{"compound": "θ-Al₂O₃", "system": "V(Al)–V(O), charge +1, spin 1, on the Al site with 4 O at a mean 1.77 Å and the O site with 3 Al at a mean 1.83 Å, about C1 symmetry, nucleus: O with 2 Al at 1.89 to 1.90 Å, with the most spin", "method": "r2SCAN on HSE06 geometries", "remark": "in a test radical the isotropic part was over 25% off the all-electron value", "isotropic hyperfine parameter a for ¹⁷O [MHz]": -50.6, "¹⁷O dipolar hyperfine coupling T (A∥ = a_iso + 2T) [MHz]": -64.7}